Simulation summary

HSE06 at r²SCAN's lattice run on ZB InP, N(P)–V(P) pair, charge state +1, C1 symmetry (remark: the structure may be metastable in r2SCAN) finished: shortest N–In bond length at the defect (64-site supercell, single k-point) = 2.157 Å